Calculated properties

Q: What does MACE-MPA-0 (machine-learned potential) give for HfSnSi2O8 (I-4m2)?
A: The G_Hill is 90.91 GPa, the E_Hill is 237.6 GPa, the stiffness matrix element C11 is 361.5 GPa, the stiffness matrix element C12 is 69.31 GPa, the stiffness matrix element C13 is 143.5 GPa and the stiffness matrix element C33 is 444.5 GPa.